Simulation summary

Q: What does DFT-r2SCAN give for Fr2Zn5(HPO4)6·4H2O (space group P-1)?
A: The calculated energy gap is 4.99 eV.

Task: estimate the DFT-HSE06 result for the TiFeRhAl(111) surface (space group F-43m) (terminated by Ti over Rh, from the bulk band edges).
Answer: EA 2.01 eV

Q: What does DFT-r2SCAN give for the Y3MgRuIr2Zn2(031) surface (space group Amm2) (terminated by a half-occupied layer of Zn over MgZn)?
A: The vacuum work function is 4.04 eV.

Task: estimate the r²SCAN with HSE06 band edges result for the point defect Co_U in Li4UO5 (space group I4/m) (remark: further charges may be stable).
Answer: unpaired electron count at charge +1 4, unpaired electron count at charge -1 4, unpaired electron count at charge -2 3 and unpaired electron count at charge -3 2

Q: What does DFT-r2SCAN give for the (110) surface of YMgCu4 (space group F-43m) (ending in half a plane of Cu over YMgCu2)?
A: The perpendicular relaxation of the outermost copper atoms away from the slab's central plane is -0.28 Å.

Task: estimate the r²SCAN with HSE06 band edges result for the point defect Co_Sn in BaSn2O3 (space group C2/c) (remark: further charges may be stable).
Answer: emission linewidth at 300 K for hole capture by the -1 charge state 0.47 eV

Q: What does DFT-HSE06 give for the (110) surface of AgAlTeSe (space group I212121) (ending in AgAlTe2 over Se, from the bulk band edges)?
A: The EA is 3.99 eV.

Task: estimate the r²SCAN+U result for the CaV3O7(100) surface (space group Pnma) (terminated by Ca over 2 O, O and 2 V).
Answer: perpendicular relaxation of the outermost calcium atoms away from the slab's central plane -0.61 Å

Task: estimate the r²SCAN+rVV10 with HSE06 band edges result for the point defect Mg_Al in AgCdAlTe3 (space group Cm) (remark: further charges may be stable).
Answer: unpaired electron count at charge 0 1 and unpaired electron count at charge -1 0.00

Q: What does r²SCAN+rVV10 give for the Cs9GaO4(110) surface (space group I4/mcm) (terminated by a half-occupied layer of Cs over Cs)?
A: The azimuthally averaged tensile surface stress is 0.1 N/m.

Q: What does DFT-HSE06 give for the Sr2SiO3Cl2(101) surface (space group I4/m) (terminated by Sr over OCl, from the bulk band edges)?
A: The EA is 0.09 eV.

Task: estimate the r²SCAN+rVV10 with HSE06 band edges result for Cl on O's site in ScOCl (space group Pmmn) (in the growth that favours it most) (remark: further charges may be stable).
Answer: formation energy E_f of the defect with charge +1 for a Fermi level at the top of the valence band -2.78 eV, formation energy E_f of the defect with charge 0 for a Fermi level at the top of the valence band 1.52 eV and formation energy E_f of the defect with charge -1 for a Fermi level at the top of the valence band 6.08 eV

Task: estimate the DFT-HSE06 result for the (C_i–C_i) defect complex in 4H-silicon carbide (remark: shallow levels aren't counted).
Answer: most positive stable charge state 2 e and minimum stable defect charge q 0 e

Q: What does DFT-r2SCAN give for the (010) surface of ferruccite (NaBF4) (space group Cmcm) (ending in 2 F over NaB, from the bulk band edges)?
A: The EA is 0.80 eV.

Q: What does DFT-r2SCAN give for the point defect V_O^{×} in infinite-layer SrCuO2 (O-rich)?
A: The formation enthalpy is 2.39 eV.

Task: estimate the r²SCAN+rVV10 with HSE06 band edges result for the point defect F_Se in ordered Mg0.25Cd0.25Zn0.5Se (space group I-42m).
Answer: (1+/1-) level relative to the valence band maximum 1.93 eV and (1+/1-) level's depth below the conduction band minimum 0.50 eV

Task: estimate the DFT-HSE06 result for the point defect V_S in Rb2Cu2TiS4 (space group P4_2/mcm) (remark: further charges may be stable).
Answer: (1+/0) level relative to the valence band maximum 1.67 eV and donor ionization energy (1+/0) 0.96 eV

Q: What does DFT-HSE06 give for the point defect H_i in Ag10Si4O13 (space group P-1)?
A: The (1+/0) level relative to the valence band maximum is 1.58 eV and the donor ionization energy (1+/0) is 0.05 eV.

Q: What does r²SCAN with HSE06 band edges give for Te vacancy in CuAlTeS (space group Cc) (in the growth that favours it most)?
A: The formation energy E_f of the defect with charge +2 for a Fermi level at the top of the valence band is 1.21 eV, the formation energy E_f of the defect with charge +1 for a Fermi level at the top of the valence band is 2.43 eV, the formation energy E_f of the defect with charge 0 for a Fermi level at the top of the valence band is 2.52 eV and the formation energy E_f of the defect with charge -1 for a Fermi level at the top of the valence band is 3.75 eV.

Task: estimate the DFT-HSE06 result for the CrWF6(01-12) surface (space group R-3) (terminated by F over 2 F, from the bulk band edges).
Answer: EA 3.59 eV

Q: What does r²SCAN with HSE06 band edges give for vanadium incorporated on the Ta sublattice in wolframite-type gallium tantalate (remark: further charges may be stable)?
A: The unpaired electron count at charge +4 is 0.00, the unpaired electron count at charge +3 is 1, the unpaired electron count at charge +2 is 0.00, the unpaired electron count at charge +1 is 1, the unpaired electron count at charge 0 is 0.00 and the unpaired electron count at charge -1 is 1.

Task: estimate the r²SCAN with HSE06 band edges result for the point defect Fe_Mg in Sr3Mg2Cu2As4 (space group P-3m1).
Answer: 0–0 transition energy for hole capture starting from charge state -1 0.55 eV, relaxation energy E_rel (hole capture, initial charge -1) 0.32 eV, average phonon energy for hole capture in charge state -1 13 meV, lower bound on the Huang–Rhys factor S for hole capture in charge state -1 25.1 and classical hole capture barrier (q = -1) 0.04 eV

Task: estimate the DFT-HSE06 result for the huntite-type YSc3(BO3)4(11-23) surface (terminated by O over 3 O, from the bulk band edges).
Answer: EA 1.39 eV

Q: What does r²SCAN+U give for the (110) surface of LiMn2O4 (space group C2/m) (ending in half a plane of Mn over Li)?
A: The sphere-integrated magnetic moment of the topmost manganese atoms is 3.87 μB.

Task: estimate the DFT-r2SCAN result for a configurationally random alloy of Hf0.5Mn0.5B2 (space group P6/mmm).
Answer: ΔE_mix 96.2 meV atom⁻¹, solid-solution interaction parameter W 1.155 eV per shared site, mass density 8.34 g/cc and deviation from Vegard's law, (V − V_Vegard)/V_Vegard 3.8 %

Q: What does r²SCAN+U+rVV10 give for the RbTiBr3(001) surface (space group P-1) (terminated by RbBr over 2 Br)?
A: The E_surf is 0.17 J/m².

Q: What does DFT-HSE06 give for Nb on In's site in Ba2InNbO6 (space group Fm-3m)?
A: The (2+/1+) level relative to the valence band maximum is 3.91 eV, the (2+/1+) level's depth below the conduction band minimum is 1.21 eV, the (1+/0) level relative to the valence band maximum is 4.11 eV, the donor ionization energy (1+/0) is 1.01 eV, the acceptor ionization energy (0/1-) is 4.17 eV and the (0/1-) level's depth below the conduction band minimum is 0.95 eV.

Task: estimate the DFT-r2SCAN result for A-site-ordered perovskite SrCu3Sn4O12.
Answer: formation energy -1.67 eV per atom

Task: estimate the DFT-HSE06 result for the (10-1) surface of K4Ti3S14 (space group C2/c) (ending in S over K, from the bulk band edges).
Answer: EA 2.97 eV

Task: estimate the r²SCAN with HSE06 band edges result for Cr on Zn's site in AgZnGaS3 (space group Cm).
Answer: emission FWHM at 300 K for electron capture in charge state +1 0.30 eV

Task: estimate the r²SCAN+rVV10 result for the La3Au3Sb4(110) surface (space group I-43d) (terminated by a half-occupied layer of Sb over LaAu).
Answer: perpendicular relaxation of the outermost antimony atoms away from the slab's central plane 0.00 Å

Task: estimate the r²SCAN with HSE06 band edges result for the point defect F_S in indium sulfide (In2S3) (space group R-3c) (in the growth that favours it most).
Answer: defect formation energy with EF halfway between the VBM and CBM -0.37 eV